Calculated properties

[PBEsol] Zr₂N₂Se in P6₃/mmc: cell volume per atom = 14.9 Å³ per atom
[BEEF-vdW] In₅CuPd₆ in C2/m, neutral Pd-site vacancy (next to 2 Cu, 6 In and 6 Pd), 24-atom cell, from the pure elements (remark: doubtful: it includes the strain energy of another functional's geometry): formation energy = 0.67 eV